* bare Al(100) following sulfur adsorption, 12.6 × 10¹⁴ cm⁻² S added, 1.27 nm² supercell: r2SCAN+rVV10 (remark: a rebuilt layer, which a real surface needn't reach; from a provisional projection) back-bond strength as mean ICOHP before modification, Al–Al bonds that stay intact at surface Al bonding to 2 added S -1.88 eV, mean ICOHP of the intact Al–Al back bonds after modification, for surface Al bonded to 2 added S -1.75 eV
* α-Al₂O₃(11̄02) (initially bare) at a coverage of 6.6 HF/nm², 1.22 nm² supercell: r2SCAN+rVV10 (remark: from a provisional projection) initial-state average ICOHP of the back bonds to Al left unbroken, for surface O that gains 1 added H neighbours -5.51 eV, ICOHP_avg,after of retained O–Al back bonds for surface O coordinated by 1 added H -4.05 eV